Simulation summary

Task: estimate the ωB97M-V//ωB97X-D3(BJ) result for the pre-reactive complex for gas-phase ligand exchange between ScHBr2 and AlH3 to form ScH2Br and AlH2Br (calculated as a singlet) (remark: not checked against measurements).
Answer: enthalpy at 298 K relative to the separated reactants -175.9 kJ/mol